Computed values

We ran PBEsol+D3 on KCdCl3 (Pm-3m, no. 221) and found that its Hill-averaged Poisson ratio is 0.321, its longitudinal sound speed in the polycrystalline material is 4.502 km/s, its shear sound speed (polycrystalline) is 2.313 km/s and its Debye temperature from elastic wave velocities is 257.6 K. When SnGeS2 (Cm, no. 8) is calculated with LDA (remark: without LO-TO splitting), the top zone-centre optical mode is 239 cm^-1.